Computed values

Within r2SCAN, Y3Zn2Ga9 (Immm, no. 71) is found to have an elastic constant (C11) of 148 GPa, an elastic constant (C12) of 57.3 GPa, an elastic constant (C13) of 49.6 GPa, an elastic constant (C22) of 122 GPa, an elastic constant (C23) of 57.9 GPa and an elastic constant (C33) of 135 GPa.
Within r2SCAN, Cu2Au6Sn (C2/m, no. 12) is found to have an elastic constant (C11) of 137 GPa, an elastic constant (C12) of 126 GPa, an elastic constant (C13) of 93.8 GPa, an elastic constant (C22) of 142 GPa, an elastic constant (C23) of 119 GPa and an elastic constant (C33) of 123 GPa.